Crystal, Theory, Remark, Result
gas-phase reaction Rh2Cl2(CO)4 → 2 RhCl(CO)2, CCSD(T)//PBE0-D3(BJ), not checked against measurements, Δ_dissH(298 K) 252.6 kJ/mol
the gas-phase reaction [BMe2(OEt)]2 → 2 BMe2(OEt), PBE0-D3(BJ), not checked against measurements, "298 K dissociation enthalpy 24.9 kJ/mol; reaction entropy change at 298 K, 1 bar 232 J/(mol K)"
gas-phase reaction [BCl2(NH2)]2 → 2 BCl2(NH2), PBE0-D3(BJ), not checked against measurements, "298 K dissociation enthalpy 74.9 kJ/mol; reaction entropy change at 298 K, 1 bar 204 J/(mol K)"
the gas-phase reaction [Hf(SH)4]2 → 2 Hf(SH)4, ωB97M(2)//PBE0-D3(BJ), not checked against measurements, 298 K dissociation enthalpy 151.9 kJ/mol
gas-phase reaction [Y(NHMe)3]2 → 2 Y(NHMe)3, CCSD(T)//PBE0-D3(BJ), not checked against measurements, 298 K dissociation enthalpy 259.9 kJ/mol
the gas-phase reaction [Ca(OMe)2]2 → 2 Ca(OMe)2, ωB97M(2)//PBE0-D3(BJ), not checked against measurements, 298 K dissociation enthalpy 236.2 kJ/mol
the gas-phase reaction [La(OH)3]2 → 2 La(OH)3, CCSD(T)//PBE0-D3(BJ), not checked against measurements, 298 K dissociation enthalpy 230.4 kJ/mol
gas-phase reaction Sc2Cp4Cl2 → 2 ScCp2Cl, r2SCAN+rVV10//PBE0-D3(BJ), not checked against measurements, Δ_dissH(298 K) 158.9 kJ/mol
gas-phase reaction [ZnH(SMe)]2 → 2 ZnH(SMe), CCSD(T)//PBE0-D3(BJ), not checked against measurements, 298 K dissociation enthalpy 121.2 kJ/mol
the gas-phase reaction Co2Cl4 → 2 CoCl2, optB88-vdW//PBE0-D3(BJ), not checked against measurements; a ground state's spin is unsure, Δ_dissH(298 K) 112.7 kJ/mol
gas-phase reaction [SnF2]2 → 2 SnF2, PBE0-D3(BJ), -, "298 K dissociation enthalpy 150.0 kJ/mol; reaction entropy change at 298 K, 1 bar 169 J/(mol K)"
the gas-phase reaction [MgBr2]2 → 2 MgBr2, PBE0-D3(BJ), not checked against measurements, "298 K dissociation enthalpy 161.5 kJ/mol; reaction entropy change at 298 K, 1 bar 142 J/(mol K)"
the gas-phase reaction Hf2Br8 → 2 HfBr4, r2SCAN-D4//PBE0-D3(BJ), not checked against measurements, Δ_dissH(298 K) 14.9 kJ/mol
the gas-phase reaction Rh2Cl2(PF3)4 → 2 RhCl(PF3)2, rev-vdW-DF2//PBE0-D3(BJ), not checked against measurements, Δ_dissH(298 K) 203.9 kJ/mol
gas-phase reaction [Al(NMe2)3]2 → 2 Al(NMe2)3, ωB97M(2)//PBE0-D3(BJ), not checked against measurements, 298 K dissociation enthalpy 196.8 kJ/mol
gas-phase reaction [Li(OH)]2 → 2 Li(OH), ωB97M(2)//PBE0-D3(BJ), not checked against measurements, 298 K dissociation enthalpy 255.4 kJ/mol
gas-phase reaction [BBr3]2 → 2 BBr3, r2SCAN-D4//PBE0-D3(BJ), not checked against measurements; the dimer is a loose pair, 298 K dissociation enthalpy 7.6 kJ/mol
gas-phase reaction [BPh3]2 → 2 BPh3, r2SCAN-D4//PBE0-D3(BJ), not checked against measurements; the dimer is a loose pair, 298 K dissociation enthalpy 50.6 kJ/mol
gas-phase reaction [InH2(OiPr)]2 → 2 InH2(OiPr), r2SCAN-D4//PBE0-D3(BJ), not checked against measurements, 298 K dissociation enthalpy 212.7 kJ/mol
gas-phase reaction [Hf(NCO)4]2 → 2 Hf(NCO)4, PBE0-D3(BJ), not checked against measurements, "298 K dissociation enthalpy 87.8 kJ/mol; reaction entropy change at 298 K, 1 bar 170 J/(mol K)"
gas-phase reaction [AlH2(vinyl)]2 → 2 AlH2(vinyl), ωB97M(2)//PBE0-D3(BJ), not checked against measurements, 298 K dissociation enthalpy 129.9 kJ/mol
gas-phase reaction [ZnHEt]2 → 2 ZnHEt, r2SCAN-D4//PBE0-D3(BJ), not checked against measurements, 298 K dissociation enthalpy 51.1 kJ/mol
gas-phase reaction [Zr(OH)4]2 → 2 Zr(OH)4, CCSD(T)//PBE0-D3(BJ), not checked against measurements, 298 K dissociation enthalpy 147.1 kJ/mol
gas-phase reaction [NbI5]2 → 2 NbI5, r2SCAN-D4//PBE0-D3(BJ), not checked against measurements, 298 K dissociation enthalpy 39.6 kJ/mol
gas-phase reaction [Ge(NH2)2]2 → 2 Ge(NH2)2, PBE0-D3(BJ), not checked against measurements, "298 K dissociation enthalpy 82.5 kJ/mol; reaction entropy change at 298 K, 1 bar 185 J/(mol K)"
gas-phase reaction [GaEt]2 → 2 GaEt, CCSD(T)//PBE0-D3(BJ), -, 298 K dissociation enthalpy 44.4 kJ/mol
the gas-phase reaction Cu3I3 → 3 CuI, rev-vdW-DF2//PBE0-D3(BJ), not checked against measurements, Δ_dissH(298 K) 498.8 kJ/mol
gas-phase reaction [Lu(NEtMe)3]2 → 2 Lu(NEtMe)3, ωB97M-V//PBE0-D3(BJ), not checked against measurements, 298 K dissociation enthalpy 264.8 kJ/mol; Gibbs free energy of reaction at 298 K and 1 bar 202 kJ/mol; Gibbs free energy of reaction at 500 K and 1 bar 158 kJ/mol; Gibbs free energy of reaction at 700 K and 1 bar 115 kJ/mol
gas-phase reaction [GaH2(NMe2)]2 → 2 GaH2(NMe2), ωB97M-V//PBE0-D3(BJ), not checked against measurements, 298 K dissociation enthalpy 187.6 kJ/mol; Gibbs free energy of reaction at 298 K and 1 bar 131 kJ/mol; Gibbs free energy of reaction at 500 K and 1 bar 92 kJ/mol; Gibbs free energy of reaction at 700 K and 1 bar 54 kJ/mol
gas-phase reaction [GaF]2 → 2 GaF, CCSD(T)//PBE0-D3(BJ), -, 298 K dissociation enthalpy 85.9 kJ/mol
gas-phase reaction [B(iPr)3]2 → 2 B(iPr)3, ωB97M-V//PBE0-D3(BJ), not checked against measurements; the dimer is a loose pair, 298 K dissociation enthalpy 15.1 kJ/mol; Gibbs free energy of reaction at 298 K and 1 bar -29 kJ/mol; Gibbs free energy of reaction at 500 K and 1 bar -64 kJ/mol; Gibbs free energy of reaction at 700 K and 1 bar -99 kJ/mol
gas-phase reaction [Sb(OEt)3]2 → 2 Sb(OEt)3, r2SCAN-D4//PBE0-D3(BJ), not checked against measurements, 298 K dissociation enthalpy 60.7 kJ/mol